DFT results

compound  symmetry  case  method  remark  result
CsRbH2Te2  No. 11  superlattice with 2/2 periodicity  TM  -  direction-averaged hole mass mh (harmonic mean) 0.701 m₀
Ca2Ir3Pb  R-3m  -  DFT (PBEsol)  -  E_form -0.23 eV/atom
Ti2Co4CuRh  No. 123  superlattice with 1/1 periodicity  DFT (r2SCAN)  doubtful  E_form -0.28 eV/atom
Mn2FeNi  No. 65  -  DFT (PBEsol)  doubtful  E_form 0.03 eV/atom